Formula, Symmetry, Case, Theory, Remark, Result
Nb(110) + 9.8 H/nm² (adsorbed on the bare surface), -, cell area 0.92 nm², RPBE//r2SCAN+rVV10, r2SCAN+rVV10 missed its lab check on level shifts, "work function (WF) 4.22 eV; modification-induced work function change, ΔΦ -0.16 eV"
α-cristobalite SiO2(101) with 4.9 F atoms per nm², -, "ligand transfer F* + Htfac → tfac* + HF (tfac = trifluoroacetylacetonate), which hands tfac to a top Si atom (originally bonded to 3 O and 1 F), cell area 1.63 nm²", transition-state theory on HSE06-D3(BJ)//r2SCAN+rVV10, r2SCAN+rVV10 missed its lab check on barriers; the products lie above the transition state, "log10 of the rate in s⁻¹ at which a free site reacts over the barrier with the gas at 1 Torr, 150 °C -10.7; log10 of the rate in s⁻¹ at which a free site reacts over the barrier with the gas at 1 Torr, 250 °C -8.8; log10 of the rate in s⁻¹ at which a free site reacts over the barrier with the gas at 1 Torr, 350 °C -7.4; log10 of the rate coefficient in s⁻¹ for crossing the activation barrier from the adsorbed state, 150 °C -3.4; log10 of the rate coefficient in s⁻¹ for crossing the activation barrier from the adsorbed state, 250 °C -0.6; log10 of the rate coefficient in s⁻¹ for crossing the activation barrier from the adsorbed state, 350 °C 1.4"
bare beta-Ga2O3 (010), -, "band of the Hf-O stretch of O bonded to Ga and Hf (mixed with the Ga-O stretch of O bonded to Ga and Hf; one mode per cell) at the reacting site after the step HfCl4 → HfCl3* + Cl*, simulation cell of 1.4 nm²", PBEsol, "not checked against measurements; other bonds also changed, which the equation doesn't show; the product may have lower forms; rough, from few k-points", "integrated IR absorption intensity per cell, summed over both in-plane polarisations 630 km/mol"
interstitially dissolved S in the subsurface region of CoSi2(110) terminated by Co and Si, -, "1.2 S atoms/nm², lowest-energy site 2.15–4.3 Å below the surface", rev-vdW-DF2, a host atom moved far off its site, S height above the topmost atoms of the clean surface -3.89 Å; distance from the sulfur atom to its nearest silicon neighbor 2.09 Å; distance from the sulfur atom to its nearest cobalt neighbor 2.12 Å; Bader charge on S -1.18 e
wurtzite zinc monoxide, -, "Ru on the Zn site (RuZn), μ_tot(q = +1) = 5 μB, μ_tot(q = 0) = 4 μB", HISS, -, mass-weighted lattice relaxation ΔQ between the +1 and 0 charge states 1.43 amu^½ Å; maximum ionic displacement between the +1 and 0 charge states 0.12 Å
clean (0001)-oriented α-Al2O3 surface, -, "F atom (bonded to S, and to Al of the surface) of intact adsorbed SF4, θ = 0.73 nm⁻²", r2SCAN on r2SCAN+rVV10 geometries, "partly dissociated, with a bond stretched by over 18%; at best metastable, as a reacted form is lower", F Bader charge (ground state) -0.67 e
InAlP2, P-4m2, interstitial K, r2SCAN, -, Bader charge on K for defect charge state q = +1 0.61 e
amorphous ternary oxide containing indium and gallium in a mole ratio of 2 to 1, -, "O atom (bonded to 4 In; 3.51 Å from the defect) at an O vacancy (charge 0; the missing O was bonded to 2 In and 1 Ga; nearest metals In at 1.6 Å, Ga at 1.7 Å, In at 2.6 Å, In at 3.3 Å and In at 3.6 Å)", r2SCAN, not checked against measurements; a learned potential made the glass; with the core hole its sign may differ, "initial-state O 1s core-level binding energy shift relative to the O average in the defect-free film -0.06 eV; O 1s binding energy shift in the initial-state approximation, relative to the same atom without the defect -0.02 eV"
"ZrO2(-111) (monoclinic, hydroxylated, bridging OH at 4.5 nm⁻²)", -, "surface Zr atom (bonded to 6 O; 1.4 Å below the adsorbate-free surface's top heavy atom) beside intact adsorbed EtCOOH, θ = 0.75 nm⁻²", HSE06 ΔSCF on r2SCAN+rVV10 geometries, "its lab check passed, but had no case like this; at best metastable, as a reacted form is lower; a bond of the surface opens; less sure for a transition metal in a compound", ΔEB(Zr 3d5/2) relative to the substrate line 0.33 eV
m-phase Hf0.5Zr0.5O2 (P21/c) containing aluminum at 6.25% and tantalum at 6.25% of all cations, -, "lattice-matched to the polar phase's (001) plane under 0% biaxial strain, own minimum-energy orientation, cation disorder from a single Hf14Zr14Al2Ta2O64 SQS", PBEsol, not checked against measurements, "direction-averaged clamped-strain static permittivity 20.2; static permittivity normal to the film at fixed strain, with its long axis along the film's normal and its twofold axis in the film's plane 16.8; ⟨ε∞⟩ 5.15; smallest principal component of the clamped static dielectric tensor 16.6; intermediate principal component of the static permittivity tensor (clamped) 21.9; highest principal static k value at fixed strain 22.1"
2D α-In2Se3-like GaInSSe2 with the bottom-to-top atomic sequence Se-Ga-S-In-Se, -, "opposite-polarity state, independently optimized lattice, zero at the polar form with the fourfold cation beneath", PBEsol, not checked against measurements, relative energy (polar phase set to zero) 472.09 meV per 5-atom cell
wurtzite gallium mononitride, -, "complex formed by Ca on the Ga site and a F interstitial (Ca_Ga–F_i), charge -1, spin 1/2, about C1 symmetry, nucleus: Ga with 4 N at 1.93 to 1.95 Å, 4.5 Å from the atom with the most spin", r2SCAN on HSE06 geometries, the isotropic part lacks core polarization; in a test radical the isotropic part was over 25% off the all-electron value, "isotropic hyperfine parameter a(⁶⁹Ga) 14.4 MHz; b(⁶⁹Ga) (axial hf term, A∥ = a + 2b) 6.16 MHz"